First-principles data

## tetragonal CeScSi (I4/mmm, no. 139)
DFT-PBE results
net spin moment: 0.56 μ_B/atom

## Sr2Au2ZnAs (Pmma)
DFT-r2SCAN results
density: 7.97 g/cm³
formation energy with respect to competing phases: 74 meV atom⁻¹
cohesive energy (E_coh): 3.28 eV atom⁻¹
DOS at the Fermi level: 0.50 per eV per atom

## hexagonal NaMgP (P6̄2m, no. 189)
r2SCAN+rVV10 results
density: 2.21 g/cm³
formation energy with respect to competing phases: 106 meV atom⁻¹
cohesive energy (E_coh): 2.82 eV atom⁻¹

## rhombohedral CoRhF₆ (R3̄, no. 148)
DFT-r2SCAN results
computed minimum direct band gap: 0.34 eV

## monoclinic NaLiAl₂S₄ (Pc, no. 7)
r2SCANh results
net spin moment: 0.00 μ_B/atom

## orthorhombic TlSn₂SbO₈ (Immm, no. 71)
r2SCAN+rVV10 results
K_0: 192 GPa

## T-phase bismuth ferrite
r2SCAN with spin-orbit coupling in second variation results
r2SCAN m_orb at the site with the largest local moment: 0.015 Bohr magnetons

## orthorhombic Fe₃CoB₂ (Pma2, no. 28)
DFT-r2SCAN results
enthalpy of formation: -0.23 eV atom⁻¹

## monoclinic Cd₂VTcO₆ (P2₁/c, no. 14)
r2SCAN+U results
density: 7.05 g/cm³
formation energy with respect to competing phases: 34 meV atom⁻¹

## tetragonal Gd₃Ni₂ (P4̄c2, no. 116)
DFT-PBE results
density: 8.44 g/cm³
formation energy with respect to competing phases: 129 meV atom⁻¹
cohesive energy (E_coh): 4.32 eV atom⁻¹
DOS at the Fermi level: 1.15 per eV per atom

## rhombohedral rubidium lead fluoride (R3c, no. 161)
DFT-r2SCAN results
net spin moment: 0.00 μ_B/atom

## orthorhombic SrCa(SO₄)₂ (Amm2, no. 38)
r2SCAN+rVV10 results
average volume per atom: 13.4 A^3/atom